When a Ga atom (with a share of the trapped electrons; neighbours O at 1.87, 1.91 and 1.96 Å; nearest metal Zn at 2.45 Å; 3.39 Å from the defect) at an O vacancy (charge 0; the missing O was bonded to 2 In and 1 Ga; nearest metals In at 2.4 Å, In at 2.5 Å, Ga at 3.1 Å, Ga at 3.4 Å and In at 3.5 Å) in a-InGaZnO₄ (low density, 5.24 g/cc) is calculated with DFT-r2SCAN (remark: such values missed their lab check; a learned potential made the glass), the ⁷¹Ga quadrupole coupling C_Q (eQV_zz/h) is -23.9 MHz and the quadrupole asymmetry parameter η is 0.73.

When Ta solute at the Cu Σ5(210)[001] STGB (fcc) (sitting substitutionally on Cu positions, solute excess counted as 3.5 solute atoms per nm²) is calculated with DFT-r2SCAN, the d_min(Ta-Cu) is 2.64 Å, the Ta solute Bader net charge is 1.25 e and the GB expansion along the plane normal, referenced to the clean GB is 0.20 Å.